Calculations on the elementary step RuH(PF2)2(PF3)2* + * → RuH(PF2)2(PF3)* + PF3* on Ru(0001) with optB88-vdW//rev-vdW-DF2 (remark: the same calculation in rev-vdW-DF2 missed its lab check; a bond is so stretched that an adsorbate may be little more than its pieces; the barrier may be far too high, as the path may not begin at the reactant's lowest pose; the path may not begin at the reactant's pose) yield an activation barrier from the adsorbed reactant of 0.48 eV.